Calculated properties

| Compound | Space group | Method | Remark | Result |
|---|---|---|---|---|
| Er5Ge3N | No. 193 | DFT (r2SCAN) | - | energy of formation -1.23 eV/atom |
| Ba2TmCl7 | No. 14 | r2SCAN+rVV10 | 4f moments left out | net moment 0.00 μB/atom |
| Cu9Al27BiAs17Se18 | No. 25 | r2SCANh | - | energy of formation -0.70 eV/atom |
| Ca2Mg(PO4)2·2H2O | P-1 | DFT (r2SCAN) | - | bulk modulus 88 GPa |